Formula  Space group  Functional  Mean atomic volume [A^3/atom]
mercuric hexafluorosilicate (HgSiF6)  R-3m  r2SCAN meta-GGA  10.9